DFT results

ordered Mg0.25Cd0.5Zn0.25Te [Pm], zinc-site silver (Ag_Zn), 1 of 4 replaced / HSE06 hybrid DFT / energy of substitution 1.58 eV
BaPd6Sb4 [P-6m2], Sn substituting for Sb (9-fold site), 1 in 12 / PET-OMAD-S (machine-learned potential) / energy of substitution -0.19 eV
Cu4O3 [I4_1/amd], oxygen-site phosphorus (P_O) (site 1 of 2), 1 of 12 replaced / DFT (PBEsol) (remark: doubtful: it relaxed to a cell whose proportions differ from the given one's by over 8%) / energy of substitution 2.59 eV
Nb14MoIn [P4/mmm], niobium-site vanadium (site 2 of 5), 1 of 28 replaced / DFT (PBEsol) / energy of substitution 0.38 eV